{"formula": "hydroxylated monoclinic HfO2(-111), with 2.3 terminal OH and 2.3 bridging OH per nm²", "case": "band of the O-H stretch of hydrogen-bonded OH bonded to two Hf (2 modes per cell) at the reacting site before the step O-H* + Si(nPr)Cl3 → O-Si(nPr)Cl2* + HCl, 1.3 nm² cell", "xc": "r2SCAN+rVV10", "remark": "not checked against measurements", "IR intensity per cell with the field normal to the surface [km/mol]": 75}